crystal & symmetry & system & functional & result \\
\hline
ErAsSe & Pnma & at 600 K & DFT-r2SCAN & median mean free path Λ of thermal energy carriers 7.9 nm; median phonon group velocity (heat-carrying modes) 2.0 km s⁻¹; median τ of heat-carrying phonons 4.3 ps \\
BaFe2(PO4)2 & P1 & P 2p3/2 core level & DFT-HSE06 & BE relative to the VBM 132.01 eV \\